Computed values

| crystal | space group | system | functional | result |
|---|---|---|---|---|
| rhombohedral InS (indium monosulfide) | R-3m, No. 166 | +3% shear strain between [11-20] and [0001] | HSE06+D3 | average nearest-neighbor distance 2.516 Å; shortest S–neighbor distance in the first coordination shell 2.516 Å; longest S bond length in the first coordination shell 2.517 Å |
| tetragonal Zr3RuCd2 | P4/mmm, No. 123 | on the lattice of Ti3RuCd2 | r²SCAN | average nearest-neighbor distance 2.798 Å; mean first-shell distance ⟨R⟩ for the Zr site 2.935 Å |
| trigonal KAgPtF6 | P312, No. 149 | on the lattice of RbAgPtF6 | r²SCAN | average nearest-neighbor distance 2.102 Å; average distance from the K site to its 6 nearest neighbors 2.796 Å |
| RbBaAs | P4/nmm | on the lattice of RbBaSb | r²SCAN | average nearest-neighbor distance 3.618 Å; average distance from the As site to its 8 nearest neighbors 3.709 Å |
| orthorhombic VMo | Cmm2, No. 35 | on the lattice of NbMo | r²SCAN | average nearest-neighbor distance 2.756 Å; mean first-shell distance ⟨R⟩ for the V site 2.919 Å |
| orthorhombic Ti3Nb2Zn | Cmmm, No. 65 | on the lattice of Ti3Mo2Zn | r²SCAN | average nearest-neighbor distance 2.682 Å; average distance from the Nb site to its 14 nearest neighbors 2.911 Å |
| monoclinic Nb8Ni3Ru | C2/m, No. 12 | -3% biaxial strain in the (001) plane, other dimensions held | r²SCAN | average nearest-neighbor distance 2.584 Å; shortest Ni–neighbor distance in the first coordination shell 2.582 Å; longest Ni bond length in the first coordination shell 2.793 Å |
| monoclinic Zr3TiSe2Te6 | P2/m, No. 10 | +2% biaxial strain in the (001) plane, other dimensions held | r²SCAN+D3(BJ) | average nearest-neighbor distance 2.772 Å; shortest Se–neighbor distance in the first coordination shell 2.690 Å; longest Se bond length in the first coordination shell 2.717 Å |
| orthorhombic RbIO3 (rubidium iodate) | Pmn2_1, No. 31 | on the lattice of CsIO3 | PBEsol | average nearest-neighbor distance 2.080 Å; average distance from the Rb site to its 12 nearest neighbors 3.287 Å |
| trigonal SrSnF6 | P312, No. 149 | +1.8% shear strain between [11-20] and [1-100] | r²SCAN | average nearest-neighbor distance 2.029 Å; shortest Sn–neighbor distance in the first coordination shell 1.972 Å; longest Sn bond length in the first coordination shell 1.974 Å |
| monoclinic TiSn2Se6 | C2/m, No. 12 | -3.6% uniaxial strain along [010], other dimensions held | r²SCAN+D3(BJ) | average nearest-neighbor distance 2.612 Å; shortest Se–neighbor distance in the first coordination shell 2.566 Å; longest Se bond length in the first coordination shell 2.741 Å |
| rhombohedral In5PBi2Sb2 | R3m, No. 160 | on the lattice of Ga5PBi2Sb2 | r²SCAN | average nearest-neighbor distance 2.605 Å; mean first-shell distance ⟨R⟩ for the In site 2.634 Å |